Formula  Space group  Theory  Remark  Result  experimental value
aluminum chromium oxide AlCr7O12  No. 146  r2SCAN+U  -  magnetic moment per atom 0.15 Bohr magnetons per atom  -
ZrMo2O8  C2/c  r2SCAN  -  ρ 4.75 g/cm^3; energy above the lowest-energy combination of other phases -9 meV atom⁻¹; cohesive energy per atom 6.14 eV atom⁻¹  density = 4.771 g/cm³ (monoclinic, powder, X-ray density, X-ray diffraction)
tantalum rhenium cobalt boride TaRe3Co8B4  No. 6  r2SCAN  -  mean atomic volume 10.1 A^3/atom  -
MoSe3  P1  r2SCAN+rVV10  -  ρ 6.11 g/cm^3; energy above the lowest-energy combination of other phases 24 meV atom⁻¹; cohesive energy per atom 4.07 eV atom⁻¹  -
titanium technetium oxide Ti2TcO6  No. 60  r2SCAN  -  ρ 5.10 g/cm^3; energy above the lowest-energy combination of other phases 27 meV atom⁻¹; cohesive energy per atom 6.38 eV atom⁻¹  -
cesium sodium strontium silicide CsNaSrSi4  No. 198  HSE06  -  theoretical minimum vertical gap between the valence and conduction bands 2.24 eV; theoretical band gap with SOC 2.19 eV  -
chromium vanadate  No. 9  HSE06  -  theoretical minimum vertical gap between the valence and conduction bands 2.67 eV; ρ 4.57 g/cm^3  -
ZrOTe  P4/nmm  r2SCAN+rVV10  -  magnetic moment per atom 0.00 Bohr magnetons per atom  -
SiS3  P21/c  r2SCAN+rVV10  -  ΔHf -0.50 eV atom⁻¹  -
Ta2MoFe6 intermetallic  No. 186  r2SCAN  -  maximum local magnetic moment 2.64 Bohr magnetons; volume magnetization μ0M 1.38 T; magnitude of the spin polarisation P at the Fermi energy 18 %; energy by which FM order is favored over the best competing order 9 meV per magnetic atom  -
As2CuF12O8S4  No. 14  r2SCAN+rVV10  -  shear modulus μ 7 GPa; tensile modulus 20 GPa  -
cesium barium iodide Cs12BaI14  No. 148  r2SCAN  -  mean atomic volume 50.2 A^3/atom  -
Na2TiO2S  Cmcm  HSE06  -  theoretical band gap 3.57 eV  -
nickel scandium aluminum sulfide NiScAlS4  No. 74  r2SCAN+rVV10  -  ρ 3.28 g/cm^3; energy above the lowest-energy combination of other phases 42 meV atom⁻¹; cohesive energy per atom 4.94 eV atom⁻¹  -
AgZn2(PO4)2  I4cm  r2SCAN  -  ΔHf -1.85 eV atom⁻¹  -
O6SbSn2  No. 2  r2SCAN+rVV10  -  ΔHf -1.81 eV atom⁻¹  -
Fe2TaAl  P3m1  HSE06  -  theoretical band gap 0.00 eV  -
SrW5Ge3  C2/c  r2SCAN  -  theoretical band gap 0.00 eV  -
neodymium copper oxide Nd4Cu5O11  No. 12  r2SCAN+U  -  incompressibility 153 GPa  -
lanthanum oxide La3O4  No. 166  r2SCAN  -  ΔHf -3.47 eV atom⁻¹  -
Ba3MoOSe4  No. 12  r2SCAN  -  mean atomic volume 29.7 A^3/atom  -
CuO  P42/m  r2SCAN+U  -  theoretical minimum vertical gap between the valence and conduction bands 1.41 eV  -
palladium silicide Pd8Si  No. 59  r2SCAN  -  ΔHf -0.23 eV atom⁻¹  -
nickel platinum silicide NiPtSi2  No. 11  r2SCAN  -  mean atomic volume 13.5 A^3/atom  -
YPd4Au7  P-1  r2SCAN  -  theoretical band gap 0.00 eV  -
Mn2VS4  P2/m  r2SCAN+rVV10  the magnetic order is undecided  maximum local magnetic moment 4.17 Bohr magnetons; volume magnetization μ0M 0.05 T; magnitude of the spin polarisation P at the Fermi energy 3 %  -
lithium copper oxide Li2Cu2O3  No. 2  r2SCAN  -  maximum local magnetic moment 0.64 Bohr magnetons; volume magnetization μ0M 0.00 T; energy by which FM order is favored over the best competing order -34 meV per magnetic atom  -
Cr3Al2Ge  P-3m1  r2SCAN  -  magnetic moment per atom 0.00 Bohr magnetons per atom  -
PdRu2O4  Pmn21  r2SCAN  -  magnetic moment per atom 0.03 Bohr magnetons per atom  -
AlC3N5  No. 19  r2SCAN+rVV10  -  mean atomic volume 9.5 A^3/atom  -
Sr2CoRh intermetallic  No. 160  r2SCAN  -  mean atomic volume 30.8 A^3/atom  -
ScFe4Be8  I4/mmm  r2SCAN  -  ρ 4.38 g/cm^3; energy above the lowest-energy combination of other phases 60 meV atom⁻¹; cohesive energy per atom 4.24 eV atom⁻¹; N(EF) 0.40 per eV per atom  -